Calculated properties

Ca2PbS3 (P-3m1) / r2SCAN+rVV10 / electron density-of-states effective mass: 2.68 m_e / DOS effective mass md* for holes: 0.63 m_e / minimum interband spacing to the next-higher band over near-edge electron states: 0.29 eV / effective electron mass mn* in the direction of lowest mass: 0.71 m_e / abs(Ec↑ − Ec↓): 0.00 eV / energy separation to the next conduction band at the CBM: 0.29 eV
SnP2O7 (P2_1/c) / a calculation of effective masses (r2SCAN on HSE06's structure, without spin-orbit coupling) / electron density-of-states effective mass: 0.64 m_e / DOS effective mass md* for holes: 7.45 m_e / average effective mass of holes: 5.94 m_e / minimum interband spacing to the next-higher band over near-edge electron states: 0.29 eV / effective electron mass mn* in the direction of lowest mass: 0.62 m_e / m*e along the heaviest axis: 0.70 m_e
In2Se3 (Cm) / r2SCAN, without spin-orbit coupling, at 300 K / electron density-of-states effective mass: 0.50 m_e / DOS effective mass md* for holes: 2.91 m_e
Ca2As2O7 (Imma) / a calculation of effective masses (r2SCAN on HSE06's structure, without spin-orbit coupling) / electron density-of-states effective mass: 0.35 m_e / DOS effective mass md* for holes: 3.34 m_e / average effective mass of holes: 2.01 m_e / minimum interband spacing to the next-higher band over near-edge electron states: 3.27 eV / effective electron mass mn* in the direction of lowest mass: 0.31 m_e / m*e along the heaviest axis: 0.38 m_e